Simulation summary

| Compound | Symmetry | Case | Method | Remark | Computed E_g [eV] |
|---|---|---|---|---|---|
| In₂GaAs₃ | No. 12 | pressurized to 2 GPa | HSE06 | - | 0.0 |
| Si₃Ge₂Sn | No. 119 | - | HSE06 | - | 0.8 |
| AgCu₂ | No. 63 | - | HSE06 | - | 0.0 |
| Fr₂KScCl₆ | No. 225 | - | HSE06 | - | 5.7 |
| Sc₂AgLi | No. 63 | - | r²SCAN | - | 0.0 |
| TiNb2Ga3 | Cmmm | on the lattice of TiV2Ga3 | HSE06 | - | 0.0 |
| GaAl₃P₂Sb₂ | No. 8 | biaxially strained by +1% in the (001) plane | HLE17 | - | 0.8 |
| Zr₂N₂Te | No. 71 | biaxially strained by +2% in the (001) plane | r2SCANh | - | 1.0 |
| GdCoPb₅ | No. 123 | biaxially strained by +2% in the (001) plane | HSE06 | - | 0.0 |
| Al₂Se₃S₂ | No. 8 | - | HSE06 | - | 2.7 |
| PbHg₂SeTe₂ | No. 8 | - | r2SCANh | - | 1.2 |
| UCuP₂ | No. 129 | - | r²SCAN | - | 0.0 |
| Hf₂NbVN₄ | No. 2 | P1̄ atomic arrangement with 80% mixed pairs | HSEsol | - | 0.0 |
| fluorite-type PtSn₂ | No. 225 | [110], [001] shear strain component = +4.5% | BEEF-vdW | - | 0.0 |
| Cr₂MoVN₄ | No. 187 | P6̄m2 atomic arrangement with 18% mixed pairs | PBEsol | - | 0.0 |
| Hf2Sn3S4Se6 | P3m1 | +0.75% biaxial strain in the (0001) plane | B3LYP | - | 1.6 |
| Zr2TiPd2Ni2As4 | Pm | +3% biaxial strain in the (001) plane | r²SCAN | - | 0.0 |
| Cs2WF5 | P4/mmm | - | HSE06 | doubtful: a missing or small moment may come from starting with too little spin, or none | 0.0 |
| C₉H₉ClN₂O₂ | No. 2 | biaxially strained by +2.4% in the (001) plane | HSE06+D3(BJ) | - | 3.5 |
| CuInSi₂O₆ | No. 146 | biaxially strained by -0.5% in the (0001) plane | evGW0@r2SCAN | - | 2.5 |
| Hf₃TiSe₈ | No. 166 | pressurized to 6 GPa | LDA | - | 0.0 |
| HfMoPtS₆ | No. 8 | - | BEEF-vdW | - | 0.0 |
| CF₄ | No. 36 | - | PBE0 | - | 12.5 |
| Ba₂Co₃P₃ | No. 71 | - | PBEsol | - | 0.0 |